First-principles data

compound  symmetry  case  method  remark  result
m-hafnium oxide  -  defect pair of La incorporated on the Hf sublattice and interstitial Cu, total magnetic moment 0 μB for q = 0 and 1 μB for q = -1, metastable configuration at q = 0  HSE  one charge is never the lowest (negative U); the host also self-traps holes; such energies were too low in their lab check  vertical photoluminescence energy for hole capture at charge -1 3.90 eV
monoclinic zirconia  P2₁/c, monoclinic  F incorporated on the O sublattice, 3-fold Zr-coordinated O site, mean distance 2.09 Å, total magnetic moment 0 μB for q = +1 and 1 μB for q = 0  DD-r²SCAN  the host also self-traps holes; such values missed their lab check  vertical photoluminescence energy for hole capture at charge 0 4.60 eV
ZnSe (zinc selenide)  -  Se self-interstitial, total magnetic moment 1 μB for q = +1 and 0 μB for q = 0  HSE  such energies were too low in their lab check  Eem for electron capture at q = +1 (vertical, if radiative) 1.66 eV; vertical optical transition energy for electron ionization at q = 0 2.32 eV; vertical photoluminescence energy for hole capture at charge 0 0.10 eV; vertical hole photoionization energy of the defect in charge state +1 0.76 eV
wurtzite AlN  P63mc  Ga on Al's site next to a vacancy of N, net spin 1 μB at charge 0 and 0 μB at charge -1, in a metastable form at charge 0  r²SCAN  a lower electronic state was found; such energies were too low in their lab check  Eem for electron capture at q = 0 (vertical, if radiative) 0.21 eV; vertical optical transition energy for electron ionization at q = -1 1.75 eV; vertical photoluminescence energy for hole capture at charge -1 3.15 eV; vertical hole photoionization energy of the defect in charge state 0 4.70 eV
HfZrO₄ (HZO)  Pc, monoclinic  S incorporated on the O sublattice, O site, CN = 2 Hf + 2 Zr, ⟨d⟩ = 2.19 Å, M = 1 μB (q = +5) and 0 μB (q = +4), metastable geometry for q = +4  r²SCAN  it has rearranged away from the named sites; one charge is never the lowest (negative U); an unsure charge correction; a lower structure may be missing; such energies were too low in their lab check  Eem for electron capture at q = +5 (vertical, if radiative) 1.97 eV
α-quartz germanium dioxide  -  Y incorporated on the Ge sublattice, total magnetic moment 2 μB for q = +1 and 1 μB for q = 0  HISS  it has rearranged away from the named sites; the same atoms are lower as another defect; the spin is unsure; such values missed their lab check  Eem for electron capture at q = +1 (vertical, if radiative) 3.05 eV; vertical optical transition energy for electron ionization at q = 0 6.59 eV; vertical photoluminescence energy for hole capture at charge 0 0.32 eV; vertical hole photoionization energy of the defect in charge state +1 3.86 eV
Si (silicon)  -  defect pair of a substitutional Sb atom and the Si self-interstitial, total magnetic moment 1 μB for q = +2 and 0 μB for q = +1  HISS  it has rearranged away from the named sites; the pair isn't bound at some charges; such values missed their lab check  Eem for electron capture at q = +2 (vertical, if radiative) 0.74 eV; vertical optical transition energy for electron ionization at q = +1 1.15 eV; vertical photoluminescence energy for hole capture at charge +1 0.27 eV; vertical hole photoionization energy of the defect in charge state +2 0.68 eV
β-Ga2O3  C2/m  Ca on Ga's site next to a vacancy of Ga, on the Ga site with 4 O neighbours at a mean 1.84 Å and the Ga site with 6 O neighbours at a mean 2.00 Å, net spin 0 μB at charge -2 and 1 μB at charge -3, in a metastable form at charge -2  DD-r²SCAN  one charge is never the lowest (negative U); may be a broken-symmetry spin state; the pair isn't bound at some charges; an unsure charge correction; such values missed their lab check  Eem for electron capture at q = -2 (vertical, if radiative) 1.61 eV; vertical optical transition energy for electron ionization at q = -3 4.42 eV
α-Al2O3  R-3c  Zn on Al's site, net spin 1 μB at charge 0 and 0 μB at charge -1  r²SCAN  such energies were too low in their lab check  Eem for electron capture at q = 0 (vertical, if radiative) 5.61 eV; vertical hole photoionization energy of the defect in charge state 0 1.54 eV
beta-silicon nitride  P6₃/m, hexagonal  defect pair of Al incorporated on the Si sublattice and O incorporated on the N sublattice, 3-fold Si-coordinated N site, mean distance 1.73 Å, total magnetic moment 1 μB for q = -1 and 0 μB for q = -2  DD-r²SCAN  one charge is never the lowest (negative U); the pair isn't bound at some charges; such values missed their lab check  Eem for electron capture at q = -1 (vertical, if radiative) 0.68 eV; vertical optical transition energy for electron ionization at q = -2 3.38 eV; vertical photoluminescence energy for hole capture at charge -2 3.58 eV; vertical hole photoionization energy of the defect in charge state -1 6.27 eV
InGaZnO4  P2/m  Li on Zn's site next to interstitial F, with its cations ordered, net spin 3 μB at charge +1 and 2 μB at charge 0, in a metastable form at charge 0  HSE  the same atoms are lower as another defect; such energies were too low in their lab check  Eem for electron capture at q = +1 (vertical, if radiative) 1.41 eV; vertical hole photoionization energy of the defect in charge state +1 1.61 eV
HfSiO4  I41/amd  Ni on Hf's site, net spin 3 μB at charge -1 and 2 μB at charge -2  r²SCAN  such energies were too low in their lab check  Eem for electron capture at q = -1 (vertical, if radiative) 3.72 eV; vertical optical transition energy for electron ionization at q = -2 5.48 eV; vertical photoluminescence energy for hole capture at charge -2 0.51 eV; vertical hole photoionization energy of the defect in charge state -1 2.28 eV